* Ca₂PdAuAl₄ (Amm2): r²SCAN orbital-resolved DOS at EF for Ca 3d (eV⁻¹ per Ca atom) 0.34, orbital-resolved DOS at EF for Pd 4d (eV⁻¹ per Pd atom) 0.12, orbital-resolved DOS at EF for Au 5d (eV⁻¹ per Au atom) 0.065, orbital-resolved DOS at EF for Al 3p (eV⁻¹ per Al atom) 0.38
* NbRh2Pt6 (P42/mnm): r²SCAN average net Bader charge per Nb atom 1.72 e, average net Bader charge per Rh atom 0.01 e, average net Bader charge per Pt atom -0.29 e
* CaHfWO₆ (P3̄1c): r²SCAN shifted to the HSE06 gap refractive index extrapolated to infinite wavelength 2.03, optical dielectric constant 4.14, real part of the complex refractive index at 589 nm 2.08, long-wavelength Δn 0.130, 589 nm birefringence 0.141, Abbe number Vd 28
* CsPuGeSe₃ (P2₁/m): r²SCAN+rVV10 average Bader volume of Cs 37.8 Å³, average Bader volume of Pu 21.5 Å³, average Bader volume of Ge 20.0 Å³, average Bader volume of Se 37.4 Å³
* LaNiP (P6₃/mmc): r²SCAN average Bader volume of La 20.8 Å³, average Bader volume of Ni 15.3 Å³, average Bader volume of P 21.4 Å³
* V7Au (Pm-3): r²SCAN perceptual lightness L* 82, CIELAB a* 3, CIELAB b* 4, chroma (C*ab) 4
* CdCr₄Se₈ (F4̄3m): r²SCAN average net Bader charge per Cd atom 0.78 e, average net Bader charge per Cr atom 1.24 e, average net Bader charge per Se atom -0.72 e
* Pd₃Pt₄Zn (C2/m): r²SCAN Vzz(Zn) -3.32 ×10²¹ V/m², Zn-site field-gradient asymmetry parameter 0.40, magnitude of the Zn quadrupole coupling constant 9.78 MHz, highest-frequency Zn NQR line 2.85 MHz
* Tl3PaNp2S6 (C2/m): HSE06 computed band-gap energy 0.00 eV
* Rb₂TlNpBr₆ (P2₁/c): r²SCAN+rVV10 shifted to the HSE06 gap refractive index for 589 nm light polarised at an angle of 28° to the a-axis 1.78, refractive index n for 589 nm light polarised at 59° to the c axis 1.80, refractive index nb at 589 nm 1.82
* Zr₆PdTe₂ (P6̄2m): r²SCAN unscreened plasma frequency 2.81 eV, Fermi velocity vF (rms) 3.64 ×10⁵ m/s, ρ0λ product 24.3 ×10⁻¹⁶ Ω m², minimum plasma frequency 1.24 eV, largest principal value of ωp 4.54 eV, resistivity × MFP along the best axis 9.46 ×10⁻¹⁶ Ω m²
* CaAuIn (Pnma): r²SCAN mean ε2 over 800–2500 nm (interband only, no Drude term) 38
* Ba₂Tb₂Co₄O₁₁ (P2): r²SCAN+U unscreened plasma frequency 1.89 eV, Fermi velocity vF (rms) 4.47 ×10⁵ m/s, ρ0λ product 67.1 ×10⁻¹⁶ Ω m², minimum plasma frequency 0.24 eV, largest principal value of ωp 2.91 eV, resistivity × MFP along the best axis 29.1 ×10⁻¹⁶ Ω m²
* Bi₆O₈F (R3̄): r²SCAN intensity reflection coefficient at 450 nm 15 %, intensity reflection coefficient at 550 nm 15 %, intensity reflection coefficient at 633 nm 11 %, intensity reflection coefficient at 650 nm 10 %
* ZrPdGa₂ (Cmcm): r²SCAN σ_abs/V for a small spherical nanoparticle in water at λ = 400–700 nm 13 μm²/μm³, σ_abs/V for a small spherical nanoparticle in water at λ = 700–1350 nm 4.4 μm²/μm³
* WRh₂Pt (Ama2): r²SCAN DOS at EF with SOC 0.69 per eV per atom, E_coh with spin-orbit coupling 6.08 eV atom⁻¹